Crystal & Symmetry & Theory & Result & experimental value \\
\hline
WMoN2 & P3m1 & SevenNet-0 (machine-learned potential) & single-crystal elastic constant C44 4.37 GPa & - \\
rhombohedral Mg$_{4}$Ti$_{2}$SiGeO$_{12}$ & R3, rhombohedral & SevenNet-l3i5+D3(BJ) (machine-learned potential) & single-crystal elastic constant C44 78.40 GPa; ω$_{max}$(Γ) of the simulation cell 772.3 cm-1 & - \\
rhombohedral MoSi$_{7}$C$_{8}$ & R3m, rhombohedral & PET-MAD-S 1.6 (machine-learned potential) & single-crystal elastic constant C44 117.1 GPa; ν$_{H}$ 0.213 & - \\
tetragonal FeCoNi & I4mm, tetragonal & EAM (force field) & single-crystal elastic constant C44 109.3 GPa & - \\
tetragonal NaKH$_{2}$ & P4/mmm, tetragonal & DFT (PBE) & single-crystal elastic constant C44 13.88 GPa; ν$_{H}$ 0.194; longitudinal wave velocity of the polycrystalline aggregate 5.005 km s⁻¹; v$_{t}$ (polycrystal) 3.084 km s⁻¹; Debye temperature Θ$_{D}$ from the average sound velocity 378.8 K & - \\
tetragonal Ba$_{2}$ZrTiO$_{6}$ & P4/mmm, tetragonal & MACE-MPA-0 (machine-learned potential) & single-crystal elastic constant C44 90.65 GPa; ν$_{H}$ 0.254; longitudinal wave velocity of the polycrystalline aggregate 6.825 km s⁻¹; v$_{t}$ (polycrystal) 3.920 km s⁻¹; Debye temperature Θ$_{D}$ from the average sound velocity 534.7 K & - \\
rhombohedral KTiPBr & R3m, rhombohedral & PET-OMat-S (machine-learned potential) & single-crystal elastic constant C44 17.02 GPa; ν$_{H}$ 0.296; longitudinal wave velocity of the polycrystalline aggregate 4.169 km s⁻¹; v$_{t}$ (polycrystal) 2.245 km s⁻¹; Debye temperature Θ$_{D}$ from the average sound velocity 255.0 K & - \\
rhombohedral Sc$_{4}$SbAs$_{3}$Se$_{8}$Te$_{4}$ & R3m, rhombohedral & PET-OMAD-S+D3(BJ) (machine-learned potential) & single-crystal elastic constant C44 52.05 GPa; ω$_{max}$(Γ) of the simulation cell 275.3 cm-1; mixing energy relative to ScSbSe$_{2}$Te and ScAsSe$_{2}$Te in the R3m structure 2.568 meV atom⁻¹; ν$_{H}$ 0.240 & - \\
TiMoC & P3m1 & PET-OMat-S (machine-learned potential) & single-crystal elastic constant C44 65.48 GPa & - \\
rhombohedral Ge$_{2}$Sn$_{3}$Si$_{3}$ & R3m, rhombohedral & PET-OMAD-S (machine-learned potential) & single-crystal elastic constant C44 26.12 GPa; ω$_{max}$(Γ) of the simulation cell 366.0 cm-1 & - \\
ScAlO3 & R3c & rigid-ion Morse (force field) & single-crystal elastic constant C44 95.66 GPa; ν$_{H}$ 0.285; longitudinal wave velocity of the polycrystalline aggregate 9.434 km s⁻¹; v$_{t}$ (polycrystal) 5.174 km s⁻¹; Debye temperature Θ$_{D}$ from the average sound velocity 796.1 K & ScAlO3 (perovskite, Pnma): longitudinal speed of sound = 10.08 km/s (isotropic aggregate), transverse speed of sound = 5.72 km/s (isotropic aggregate value) \\
trigonal TaSi$_{5}$C$_{6}$ & P3m1, trigonal & PET-OMAD-S (machine-learned potential) & single-crystal elastic constant C44 53.72 GPa; ν$_{H}$ 0.284 & - \\
tetragonal Pd$_{2}$Pt$_{2}$SiGe$_{3}$ & I4mm, tetragonal & PET-OMAD-S (machine-learned potential) & single-crystal elastic constant C44 54.76 GPa; ω$_{max}$(Γ) of the simulation cell 358.1 cm-1; mixing energy relative to Pd$_{4}$SiGe$_{3}$ and Pt$_{4}$SiGe$_{3}$ in the I4mm structure 6.581 meV atom⁻¹; ν$_{H}$ 0.374; longitudinal wave velocity of the polycrystalline aggregate 4.262 km s⁻¹; v$_{t}$ (polycrystal) 1.911 km s⁻¹ & - \\
trigonal BeZn$_{2}$S$_{3}$ & P3m1, trigonal & PET-MAD-S 1.6 (machine-learned potential) & single-crystal elastic constant C44 37.61 GPa; ν$_{H}$ 0.280; longitudinal wave velocity of the polycrystalline aggregate 6.086 km s⁻¹; v$_{t}$ (polycrystal) 3.365 km s⁻¹; Debye temperature Θ$_{D}$ from the average sound velocity 427.0 K & - \\
Ca2VTaO6 & P4/mmm & PET-OMat-S (machine-learned potential) & single-crystal elastic constant C44 66.70 GPa; ω$_{max}$(Γ) of the simulation cell 842.2 cm-1 & - \\
rhombohedral GaScO$_{3}$ & R32, rhombohedral & MACE-MPA-0 (machine-learned potential) & single-crystal elastic constant C44 68.37 GPa; ω$_{max}$(Γ) of the simulation cell 628.1 cm-1; ν$_{H}$ 0.311; longitudinal wave velocity of the polycrystalline aggregate 7.536 km s⁻¹; v$_{t}$ (polycrystal) 3.943 km s⁻¹; Debye temperature Θ$_{D}$ from the average sound velocity 590.6 K & - \\